Calculated properties

[LDA] Sn2Cu2Ca in C2/m, #12 (remark: doubtful: it includes the strain energy of another functional's geometry): heat of formation = -0.36 eV/atom
[HSEsol] chromium disilicide in P4/mmm, #123 (remark: not the ground state): calculated energy gap = 0.00 eV [observed: CrSi2 (C40, P6222): band gap 0.35 eV (single crystal)]
[HSE06] Ga4Au3NiCa2 in P-4m2, #115, +2.4% biaxial strain parallel to (100) (remark: doubtful): energy difference ΔE with respect to the unstrained lattice = 7.390 meV per atom
[MS1] Au4Hf in I4/m, #87, keeping the TiAu4 lattice: mean density of states in a window of roughly ±0.2 eV centred on EF = 0.221 states/eV per atom
[PET-OMAD-S (machine-learned potential)] In3Nb5 in Cmmm, #65, keeping the Hf5In3 lattice: Voigt–Reuss–Hill shear modulus = 24.10 GPa, polycrystalline Young's modulus (Hill) = 66.08 GPa, ν (Hill average) = 0.371, longitudinal acoustic velocity (polycrystalline average) = 3.841 km s⁻¹, polycrystalline shear wave velocity = 1.739 km s⁻¹, θD from elastic constants = 211.4 K
[HSE06] CZGeS in Aem2, #39: atomic volume = 18.9 Å^3/atom
[HSE06] K2TeBr4I2 in C2/m, #12, -3% biaxial strain parallel to (010): calculated energy gap = 2.41 eV
[HSE06+D3] ordered GaSe0.75S0.25 in Pm, #6: configurational energy relative to the ordered Cm structure containing 39% unlike pairs = 0.225 meV per atom
[SevenNet-l3i5 (machine-learned potential)] Zn2Ba4PNAs2 in Pm, #6, -0.5% biaxial strain parallel to (001): energy difference ΔE with respect to the unstrained lattice = 0.224 meV per atom, ⟨σ∥⟩ (tension positive) = -0.239 GPa
[DD-r²SCANH] SbNO2F6 in Cmmm, at 4 GPa: lowest photon energy hν with α ≥ 10 μm⁻¹ = 9.949 eV, spectral reflectance at 589 nm = 3.171 %, index of refraction at 589 nm = 1.433, extinction coefficient at 589 nm = 0.000, index of refraction at 193 nm = 1.494, extinction coefficient at 193 nm = 0.000
[PBEsol] AgSn2Sb in R-3m, -1% biaxial strain in the (0001) plane: mean density of states in a window of roughly ±0.2 eV centred on EF = 0.428 states/eV per atom, mean magnitude of the group velocity on the Fermi surface = 9.536 10⁵ m/s, energy difference ΔE with respect to the unstrained lattice = 0.565 meV per atom, ⟨σ∥⟩ (tension positive) = -0.345 GPa
[PBEsol] SnAl2GeO7 in Cm, #8: directionally averaged hole effective mass (harmonic mean) = 2.773 m₀
[PBEsol] TiRh in P4/mmm, -3% uniaxial strain along [001] (remark: doubtful: the average over energy may be far from the value at the Fermi level itself, and can even change the other way): mean density of states in a window of roughly ±0.2 eV centred on EF = 1.304 states/eV per atom
[HSE06] HfTi4N5 in I4/mmm: c33 = 567.7 GPa, c44 = 165.8 GPa, ν (Hill average) = 0.232, longitudinal acoustic velocity (polycrystalline average) = 8.634 km s⁻¹, polycrystalline shear wave velocity = 5.099 km s⁻¹, θD from elastic constants = 784.5 K
[PBEsol] ZnPd3Sc2Si4 in P-4m2, #115, keeping the Y2Pd3ZnSi4 lattice: B0 = 104 GPa
[LDA] Sc8SnPb3N2 in Amm2: mean density of states in a window of roughly ±0.4 eV centred on EF = 0.632 states/eV per atom
[r²SCAN+rVV10] TiNbS2Se2 in R3m, #160, at 3 gigapascals: atomic volume = 19.6 Å^3/atom
[r²SCAN+D3(BJ)] carbonyl sulphide in R3m, #160: atomic volume = 20.8 Å^3/atom
[r²SCAN+D3(BJ)] arsenious oxide in R3m, #160, -2% axial strain in the [1-100] direction: calculated Eg (direct) = 3.817 eV [observed: unstrained As2O3 (monoclinic, P21/c): band gap 4.0 eV]
[r2SCAN] B6As5Sb in Pm, #6, -1% biaxial strain parallel to (100): atomic volume = 14.2 Å^3/atom
[r2SCAN] Al7P6Sb in Cm, #8, at 0.5 gigapascals: directionally averaged hole effective mass (harmonic mean) = 0.357 m₀
[PBEsol] LaPd in Pnma, on the lattice of PuPd: mean density of states in a window of roughly ±0.2 eV centred on EF = 0.753 states/eV per atom, Voigt–Reuss–Hill shear modulus = 17.04 GPa, polycrystalline Young's modulus (Hill) = 48.77 GPa, ν (Hill average) = 0.431, longitudinal acoustic velocity (polycrystalline average) = 3.881 km s⁻¹, polycrystalline shear wave velocity = 1.348 km s⁻¹
[HISS] FeLuNO in P4/mmm, #123, ↑↑↓↓: maximum spin magnetic moment on a single atom = 3.589 μB
[r2SCAN] Ga3B3As4Sb2 in P3m1, #156, -3.6% biaxial strain parallel to (0001): calculated energy gap = 0.00 eV